DFT results

formula & case & method & remark & NQCC C_Q for ¹⁷O [MHz] & EFG asymmetry parameter η \\
\hline
amorphous InGaZnO4 & O atom (bonded to 2 In and 2 Ga at 1.90 to 2.26 Å), defect-free, quenched sample 8 & r2SCAN meta-GGA & such values missed their lab check; a learned potential made the glass & 2.43 & 0.36 \\